Simulation summary

Calculations on an In-on-Si substitution (InSi) in trigonal C₄Hf₂SiZr (space group #156) (on 1 of 4 sublattice sites) with r2SCAN yield a cell length a of 3.566 angstrom, a lattice parameter c of 10.83 angstrom, an average nearest-neighbor distance at the doped site of 2.217 angstrom and a volume change per atom of 1.975 %.